- clean Si(001)-(2×1) with rebonded SB steps, reaction AsH3(g) → AsH2* + H* (dissociative adsorption) at two neighbouring rebonded atoms at a step's foot (bare Si and bare Si), 4.73 nm² cell: r2SCAN+rVV10 (remark: not checked against measurements; the steps were kept buckled, though a level form with spins is lower in some methods) adsorption energy before reaction (negative if bound) -0.49 eV
- α-cristobalite SiO₂(101) terminated by 4.9 non-geminal single silanol groups per nm², reaction O-SiMe2(NMe2)* + O3 → O-SiMe(NMe2)(CH2-OOOH)* (oxidant's insertion; following O-H* + SiMe2(NMe2)2 → O-SiMe2(NMe2)* + HNMe2; the grafted Si is bonded to one O of the surface), 1.63 nm² cell: RPBE//r2SCAN+rVV10 (remark: not checked against measurements; an electron probably moves on adsorption; the surface has already gained unpaired spins) adsorption energy before reaction (negative if bound) -0.09 eV
- dimerized Ge(100)-(2×1), θ(H) = 1 ML, one H on every dimer atom, reaction Ge-H* + Hf(NMe2)4 → Ge-Hf(NMe2)3* + HNMe2 (ligand exchange on a hydrogen-ended surface), 1.28 nm² cell: RPBE//r2SCAN+rVV10 (remark: not checked against measurements) adsorption energy before reaction (negative if bound) 0.53 eV, reaction energy (from the separated reactants to the separated products) 0.33 eV, reaction energy (from the separated reactants to the adsorbed products, before desorption) 0.76 eV, desorption energy of the gaseous product -0.42 eV
- Cl/Si(001)-(2×1), reaction P(SiH3)3(g) + Cl* → P(SiH3)2* + SiH3Cl(g) (exchange with a surface group; the two bonds swap partners) at a surface Ge atom next to Ge, 2.36 nm² cell: ωB97M-V//r2SCAN+rVV10 (remark: not checked against measurements) adsorption energy before reaction (negative if bound) -0.39 eV, reaction energy (from the separated reactants to the separated products) -0.46 eV, reaction energy (from the separated reactants to the adsorbed products, before desorption) -0.32 eV